We ran r2SCAN on LiLaW2O8 [P1] and found that its average volume per atom is 13.6 Å³/atom.
When SrLi4As2 [#166] is calculated with r2SCAN+rVV10, the average volume per atom is 19.0 Å³/atom.
We ran r2SCAN on Na2RbBN2 [#139] and found that its volumetric mass density is 3.00 g/cm³, its energy relative to competing phases is -47 meV/atom and its atomisation energy per atom is 3.76 eV/atom.
We ran Boltzmann equation in r2SCAN on UCsO3I [#63] (temperature: 300) and found that its Tr(κ_L)/3 at 300 K from DFT (r2SCAN) and the Boltzmann transport equation is 0.98 W/(m·K).
We ran r2SCAN on AlTi2C MAX phase and found that its r2SCAN plasma frequency is 3.95 eV, its r2SCAN square-wire resistivity ρ (w = 8 nm, T = 300 K) is 16.9 micro-ohm cm, its Ziman resistivity ρ_e-ph at T = 77 K (r²SCAN) is 0.66 micro-ohm cm, its r2SCAN phonon-limited TCR at 300 K is 0.45 % per K, its Drude momentum relaxation time at T = 300 K calculated with r²SCAN is 27.8 fs and its resistivity anisotropy ρ_max/ρ_min is 3.92.
When ordered Mg0.25Hg0.5Zn0.25S [#31] is calculated with HSE06, the theoretical direct gap E_g^dir is 1.90 eV.
When VNa2O2N [#36] is calculated with the Bethe-Salpeter equation (on r2SCAN's bands), the lowest singlet exciton binding energy from the Bethe–Salpeter equation is 1.432 eV, the splitting between the lowest singlet and the lowest bright exciton is 0.000 meV, the energy spacing from the lowest singlet exciton (S_1) to the first nondark one is 0.000 meV, the total oscillator strength per unit volume of the lowest-energy bright exciton is 2.42 per nm³, the f_osc (first bright exciton, optimal polarization) is 7.3 per nm³ and the energy of the lowest singlet exciton relative to the lowest triplet is 128.6 meV.
When AuCuLu2Se4 [#156] is calculated with HSE06, the average volume per atom is 24.0 Å³/atom.
When SrAuSi [P-6m2] is calculated with PBEsol, the electrical resistivity at 300 K is 23.9 micro-ohm cm.
We ran r2SCAN+rVV10 on ordered MnSe0.5S0.5 [#166] and found that its electron effective mass for density of states calculations is 3.44 m_0, its effective electron mass m_n* in the direction of lowest mass is 1.19 m_0, its effective electron mass m_n* in the direction of largest mass is 2.63 m_0, its splitting between the lowest and next conduction bands at the conduction band minimum is 0.63 eV, its hole density-of-states effective mass is 0.82 m_0 and its m_h* along the lightest direction is 0.31 m_0.
We ran r2SCAN, with a core hole on TcTiH [#123] (element: Ti) and found that its mean Ti 2p3/2 core-level binding energy from core-hole calculations is 454.44 eV and its largest Ti 2p3/2 core-level shift between any two sites is 0.00 eV.
When RaGe(BO3)2 [R-3] is calculated with HSE06, the theoretical energy gap is 5.87 eV.